When neutral V_In in In2TeSe in R-3m (28-atom cell, from the pure elements) is calculated with HSE06 hybrid DFT (remark: doubtful: it includes the strain energy of another functional's geometry), the ΔEf is -0.04 eV.
When Nb_Ti in IrTiGe in P-62c (1 in 12) is calculated with GGA-PBEsol, the electronic DOS in a window of about ±0.4 eV centered on the Fermi energy is 0.457 states/eV per atom.
We ran GGA-PBEsol on a (010) film of LaCo2Zn5 (about 7 Å thick (on the ordered crystal's own axes)) and found that its unit-cell parameter a is 3.858 Å, its lattice parameter b is 8.927 Å, its avg. NN distance rNN is 2.451 Å and its thickness between the outermost atoms is 6.085 Å.
When a (10-10)-oriented AuRb2Cl surface in R-3m (5.4 Å film) is calculated with mBEEF, the calculated direct gap Eg,dir is 3.167 eV.